Calculated properties

cubic Ru (Fm3̄m, #225) (in shear on (111) along [-1-12], other stresses relaxed) was studied in r²SCAN (remark: past the first instability in r2SCAN), where its minimum Ru–Ru distance at maximum stress among atoms that are neighbors in the unstrained crystal equals 2.49 Å and its largest separation of initially neighboring ruthenium atoms at the highest stress reached equals 2.93 Å.